Simulation summary

compound, space group, case, functional, result
tetragonal LiLuF4, -, T = 600 K, DFT-r2SCAN, lattice thermal conductivity (a) 2.6 W/(m K); lattice thermal conductivity (b) 2.6 W/(m K); lattice thermal conductivity (c) 3.0 W/(m K)
Cu2MgSiS4, I-42m, at 300 K, DFT-r2SCAN, lattice thermal conductivity 5.9 W/(m K); isotopically pure lattice thermal conductivity 5.9 W/(m K); lattice thermal conductivity in 100 nm grains 2.9 W/(m K); lattice thermal diffusivity 3.0 mm²/s; isochoric heat capacity 1.94 MJ/(m³ K); heat capacity weighted anharmonic linewidth percent of frequency 2.8